Simulation summary

F-43m BeTe(110) on I41/amd BaCu2O2(101), fit 3 was studied in r2SCAN+rVV10, where its work of separation W$_{sep}$ equals 0.552 J/m^2, its minimum interfacial distance equals 1.43 angstrom and its interfacial dipole shift equals 1.24 eV.

Within r2SCAN+rVV10 with HSE06 band edges, Pm-3m HoRh(100) on R3m GeTe(11-20) (remark: this method failed a lab check: a barrier's change between two metals on one substrate; 4f levels left out) is found to have a Schottky barrier height for electrons of 0.472 eV.

the Cr (100)–monolayer BiOI interface was studied in r2SCAN+rVV10, where its ideal work of separation (unrelaxed) equals 1.57 J/m^2, its interfacial spacing equals 1.93 angstrom, its WF of the contact equals 4.16 eV and its vacuum level (VL) shift due to the added sheet equals -0.0251 eV.

Pt (100) (Fm$\bar{3}$m) on CoPt (100) (P4/mmm), lattice match 3 was studied in r2SCAN+rVV10, where its work of separation W$_{sep}$ equals 4.58 J/m^2, its minimum interfacial distance equals 2.50 angstrom and its work function difference (film minus the substrate) equals 1.37 eV.

Within r2SCAN+rVV10 with HSE06 band edges, GeSe (001) (Pnma) on a SrTiO$_{3}$ (110) (Pm$\bar{3}$m) substrate is found to have a valence band offset (film relative to the substrate) of 2.54 eV and a conduction band offset (film relative to the substrate) of 0.538 eV.

Within r2SCAN+rVV10, Sr$_{3}$Ti$_{2}$O$_{7}$ (001) (I4/mmm) on LaAlO$_{3}$ (100) (Pm$\bar{3}$m) is found to have a work of separation W$_{sep}$ of 2.91 J/m^2, a minimum interfacial distance of 1.84 angstrom and an interfacial dipole shift of -2.39 eV.

Within r2SCAN+rVV10 with HSE06 band edges, MgBr$_{2}$/antimonene bilayer is found to have a conduction band offset (top layer relative to the bottom layer) of 1.22 eV.

In0.5Ga0.5Sb/Al0.9375Ga0.0625Sb on In0.25Al0.75Sb(001) was studied in HSE06 with spin–orbit coupling, where its conduction band offset (second layer relative to the first layer) equals 0.622 eV, its valence band offset (first layer relative to the second layer) equals 0.427 eV, its computed E$_{g}$(first layer) equals 0.271 eV and its computed E$_{g}$(second layer) equals 1.32 eV.

Within r2SCAN+rVV10 with HSE06 band edges, P4/mmm FePt(001) on C2/m As2Te3(201) (remark: this method failed a lab check: a barrier's change between two metals on one substrate) is found to have a Schottky barrier height for electrons of 0.275 eV and a Schottky barrier height for holes of 0.390 eV.

Within r²SCAN, CoNb on amorphous HfSiO4 (remark: a learned potential made the glass) is found to have a Φ$_{m}$ of the separated electrode of 3.85 eV and a work of separation W$_{sep}$ without relaxation of 1.66 J/m^2.

Within r²SCAN, TaB$_{2}$/AlAs (110) is found to have an interfacial energy of 1.43 J/m^2.

P-31m PbSb2O6(10-11) on Cmcm NaAlF4(010), fit 2 was studied in r2SCAN+rVV10, where its work of separation W$_{sep}$ equals 0.545 J/m^2, its minimum interfacial distance equals 2.24 angstrom and its interfacial dipole shift equals 1.31 eV.

P-3m1 Ta2C(0001) on P4/nmm BiOF(001) was studied in r2SCAN+rVV10, where its minimum interfacial distance equals 2.18 angstrom and its interfacial dipole shift equals 1.33 eV.

Within r2SCAN+rVV10, TiO$_{2}$ (112) (I4$_{1}$/amd) on Bi$_{2}$OS$_{2}$ (001) (P4/nmm) is found to have a work of separation W$_{sep}$ of 0.515 J/m^2, a minimum interfacial distance of 2.40 angstrom and an interfacial dipole shift of 1.06 eV.

Within HSE06 with spin–orbit coupling, Al0.5625Ga0.4375P/Al0.4375Ga0.5625P on GaP(001) is found to have a conduction band offset (second layer relative to the first layer) of 0.0786 eV, a valence band offset (first layer relative to the second layer) of -0.0740 eV, a computed E$_{g}$(first layer) of 2.21 eV and a computed E$_{g}$(second layer) of 2.22 eV.

I4/mmm TiAl3(001) on Fm-3m Pd(100) was studied in r2SCAN+rVV10, where its work of separation W$_{sep}$ equals 5.84 J/m^2, its minimum interfacial distance equals 2.51 angstrom and its work function difference (film minus the substrate) equals -0.897 eV.

KO (010) (Cmce) on BaSnO$_{3}$ (100) (Pm$\bar{3}$m) was studied in r2SCAN+rVV10, where its work of separation W$_{sep}$ equals 1.73 J/m^2, its minimum interfacial distance equals 2.15 angstrom and its interfacial dipole shift equals -2.22 eV.

the junction between In$_{0.0625}$Al$_{0.1875}$Ga$_{0.75}$P and Al$_{0.125}$Ga$_{0.875}$P$_{0.75}$Sb$_{0.25}$ (substrate: GaAs(001)) was studied in HSE06 with spin–orbit coupling, where its conduction band offset (second layer relative to the first layer) equals 0.188 eV, its valence band offset (first layer relative to the second layer) equals -0.444 eV, its computed E$_{g}$(first layer) equals 1.75 eV and its computed E$_{g}$(second layer) equals 1.50 eV.

Within r2SCAN+rVV10, Ag$_{2}$F (01$\bar{1}$1) (P$\bar{3}$m1) on Zn$_{2}$V$_{2}$O$_{7}$ (110) (C2/m) (remark: this method failed a lab check: work of separation) is found to have a work of separation W$_{sep}$ of 0.934 J/m^2.

AlSc on amorphous HfO2 was studied in r²SCAN (remark: a learned potential made the glass; this method failed a lab check: effective work function on HfO₂), where its effective work function of the metal on the dielectric equals 3.35 eV.

Within r2SCAN+rVV10, Sn (101) (I4$_{1}$/amd) on RuAl (100) (Pm$\bar{3}$m), lattice match 3 is found to have a work of separation W$_{sep}$ of 4.28 J/m^2, a minimum interfacial distance of 2.61 angstrom and a work function difference (film minus the substrate) of -0.389 eV.

orthorhombic FeB$_{2}$ (No. 62) was studied in r²SCAN, where its bulk modulus B equals 327 GPa.

Within r2SCAN+rVV10, MgF$_{2}$ (100) (P4$_{2}$/mnm) on MgTa$_{2}$O$_{6}$ (100) (P4$_{2}$/mnm) is found to have a work of separation W$_{sep}$ of 2.23 J/m^2, a minimum interfacial distance of 1.99 angstrom and an interfacial dipole shift of 0.154 eV.

Within r2SCAN+rVV10 with HSE06 band edges, I-42d MgGeAs2(001) on R-3m RbLaO2(10-14) is found to have a valence band offset (film relative to the substrate) of 1.36 eV and a conduction band offset (film relative to the substrate) of -1.87 eV.

CaO (100) (Fm$\bar{3}$m) on an AuI (001) (P4$_{2}$/ncm) substrate was studied in r2SCAN+rVV10 with HSE06 band edges, where its valence band offset (film relative to the substrate) equals -0.392 eV and its conduction band offset (film relative to the substrate) equals 2.82 eV.

Within r2SCAN+rVV10, C2/c PrNbO4(010) on P-4m2 Ga2AsP(100) [zincblende (110)] is found to have a work of separation W$_{sep}$ of 0.659 J/m^2, a minimum interfacial distance of 2.00 angstrom and an interfacial dipole shift of -1.07 eV.

Rh(111) on LaAlO3(11−20) (rhombohedral perovskite structure) was studied in r2SCAN+rVV10 (remark: this method failed a lab check: a work of adhesion's change between two substrates), where its work of separation W$_{sep}$ equals 1.44 J/m^2, its work of adhesion (limited to the metal's work of cohesion) equals 1.44 J/m^2 and its contact angle equals 117 deg.

CaNb$_{2}$O$_{6}$ (010) (Pbcn) on Al$_{2}$O$_{3}$ (01$\bar{1}$2) (R$\bar{3}$c) was studied in r2SCAN+rVV10, where its work of separation W$_{sep}$ equals 2.21 J/m^2, its minimum interfacial distance equals 1.82 angstrom and its interfacial dipole shift equals -0.376 eV.

P-3m1 Ge2Sb2Te5(0001) on Fm-3m KI(100) was studied in r2SCAN+rVV10, where its work of separation W$_{sep}$ equals 0.218 J/m^2, its minimum interfacial distance equals 3.87 angstrom and its interfacial dipole shift equals 0.270 eV.

LaPt$_{2}$ (110) (Fd$\bar{3}$m) on La$_{2}$O$_{3}$ (110) (Ia$\bar{3}$) was studied in r2SCAN+rVV10, where its minimum interfacial distance equals 2.11 angstrom and its interfacial dipole shift equals 2.03 eV.

Pmc21 InGaN2(100) [wurtzite (11-20)] on Pm-3m CsBr(110) was studied in r2SCAN+rVV10 with HSE06 band edges, where its valence band offset (film relative to the substrate) equals 1.44 eV and its conduction band offset (film relative to the substrate) equals -2.54 eV.

tetragonal Zr$_{3}$SiO$_{8}$(001) (No. 121) was studied in r²SCAN, where its E$_{surf}$ equals 1.39 J/m^2.